DFT results

Formula & Space group & System & Functional & Electron effective mass [m_0] \\
\hline
AlBAs$_2$ & I2$_1$2$_1$2$_1$ & -1% uniaxial strain along [001] & r2SCAN & 0.35 \\